DFT results

| Compound | Symmetry | Method | Result |
|---|---|---|---|
| monoclinic LaVO<sub>4</sub> (001) covered by rhombohedral LiPb (10-11) | - | r2SCAN+rVV10 | closest atomic contact across the interface 1.88 Å; interface dipole potential -1.21 eV |
| P4/mmm TiAl(110) on Fddd Sc2Te3(001) | - | r2SCAN+rVV10 | closest atomic contact across the interface 2.73 Å; interface dipole potential -0.352 eV |
| tetragonal Pr<sub>2</sub>BiO<sub>2</sub> | I4/mmm | DFT-r2SCAN | rigidity modulus 32 GPa; Young's modulus E 84 GPa |
| I4/mmm La2O2Te(101) on Pnma MoO3(100) | - | r2SCAN+rVV10 | work of separation 0.860 J m⁻²; closest atomic contact across the interface 2.39 Å; interface dipole potential -4.05 eV |